The etch step (*NH)(*O)2SiF + HF(g) + NH3(g) → (*NH)(*O)SiF2 + *OH + NH3(g) (HF breaking the Si-O back bond, with NH3 as the proton's relay; NH in place of one of the site's O neighbours) on α-cristobalite SiO$_{2}$(101) at a single-silanol coverage of 4.9 groups/nm² (simulation box with 1.63 nm² in-plane area) was studied in HSE06-D3(BJ)//r²SCAN+rVV10 with a CCSD(T) cluster correction (remark: not checked against measurements; a lower adsorbed state, with the proton already passed, may exist), where its co-adsorption energy of both molecules before reaction (negative if bound) equals -1.22 eV.